First-principles data

tetragonal Co3Al2Si (space group P4/mmm, tetragonal); DFT (r2SCAN); Ep,mid/Ep,max of the three principal plasma energies 1; flat-surface solar absorptance 49 %; T_vis (daylight, 200 nm thick film) 0.00 %; plasmonic FOM (−Re ε/Im ε) at 555 nm 0.00; reflectance at 555 nm 41 %; difference in %R between polarizations (λ = 555 nm) 3 points
In8Se (space group I4/mmm); DFT (r2SCAN); Ep,mid/Ep,max of the three principal plasma energies 0.86; flat-surface solar absorptance 19 %; T_vis (daylight, 200 nm thick film) 0.00 %; plasmonic FOM (−Re ε/Im ε) at 555 nm 1.64; reflectance at 555 nm 82 %; difference in %R between polarizations (λ = 555 nm) 5 points
tetragonal ZrTaN (space group P4/nmm, tetragonal); DFT (r2SCAN); Ep,mid/Ep,max of the three principal plasma energies 1; flat-surface solar absorptance 41 %; T_vis (daylight, 10 nm thick film) 31 %; plasmonic FOM (−Re ε/Im ε) at 633 nm 0.31; reflectance at 633 nm 59 %; difference in %R between polarizations (λ = 633 nm) 5 points